Computed values

Formula & System & Theory & Remark & Result \\
\hline
Ir segregated to the coincidence interface between Mo(001) and TiN(001) & A = 0.79 nm² per solute, coincidence lattice of 8:9 surface meshes, azimuthal rotation 45°, TiN strained by -0.7% and -0.7% & DFT-r2SCAN & this method missed its lab check; an idealized interface, with no sites tried inside the TiN; may not be fully relaxed & Rice-Wang change in work of separation per solute atom, solute on the TiN fracture surface (negative if embrittling) 5.12 eV; change in interfacial work of separation ΔW$_{sep}$ per area, solute on the TiN side after fracture 1.03 J m⁻² \\
Ar solute at the Σ13 (320)/[001] symmetrical tilt grain boundary of fcc Cu & areal solute density 1/0.69 nm⁻² & RPBE & only its sign in r2SCAN was checked against measurements & Rice-Wang strengthening energy per solute atom (positive = strengthening, negative = embrittling), solute in its most stable site on either fracture surface -4.26 eV \\